1. RuCo3CuAl3 (P4mm), neutral v_Al defect (next to 9 Al, 1 Co and 4 Ru), 32 atoms/cell: PBEsol near-Fermi-level density of states (DOS, window half-width ≈ 0.4 eV) 0.857 states/eV per atom, near-EF spin polarization -37.80 %, net spin magnetisation per cell 12.3 μB, largest on-site spin moment 1.677 μB
2. SrMgAg2Ga2, slab model of the (10-10) surface, slab thickness of about 12 Å: PBEsol+D3(BJ) (remark: doubtful) near-Fermi-level density of states (DOS, window half-width ≈ 0.2 eV) 0.533 states/eV per atom